First-principles data

- substitutional Cl on the O site in amorphous In-Zn-O (In:Zn = 5:1): HISS (remark: a learned potential made the glass; not checked against measurements; the sites that gave a value needn't be typical; some of the neutral vacancies are shallow in r2SCAN, and may ionise in a larger cell) standard deviation over sites of the Fermi level, counted upwards from the conduction band minimum, at which the ion takes two electrons and parts into a neutral O vacancy and a distant ion (charge +1) 0.59 eV
- Cl_O in amorphous In-Ga-Zn-O (In:Ga:Zn = 3:2:1): DFT (r2SCAN) (remark: a learned potential made the glass; not checked against measurements; some of the neutral vacancies are shallow in r2SCAN, and may ionise in a larger cell) standard deviation over sites of the Fermi level, counted upwards from the conduction band minimum, at which the ion takes two electrons and parts into a neutral O vacancy and a distant ion (charge +1) 0.29 eV